DFT results

reduced-density amorphous InGaZnO$_4$ (ρ = 5.24 g cm⁻³), Ga atom (neighbours O at 1.83, 1.85 and 1.90 Å; H at 1.60 Å; nearest metal Zn at 3.13 Å; 1.6 Å from the defect) at an O vacancy holding one H (charge +1; as H on metal; the missing O was bonded to 2 In, 1 Ga and 1 Zn; nearest metals Ga at 1.8 Å, Zn at 2.0 Å, In at 2.5 Å, In at 3.1 Å and In at 3.7 Å)
functional: r²SCAN
remark: such values missed their lab check; a learned potential made the glass
quadrupole coupling C_Q of ⁷¹Ga: -19.1 MHz
field-gradient asymmetry η: 0.80